compound, symmetry, method, remark, surface energy γ [J/m^2]
rhombohedral Ir9 Mn1 Mo2 (0001) surface, R-3m, r2SCAN+rVV10, -, 2.88
orthorhombic Bi1 Ca1 Na1 O4 (101) surface, Pnma, r²SCAN, may be polar, 0.94